With GGA-PBEsol, we obtain for trigonal indium gallium aluminum phosphide InGaAl2P4 (space group P3m1, #156) (P3m1 ordered phase, 10% dissimilar pairs) an E_f of -0.41 eV atom⁻¹.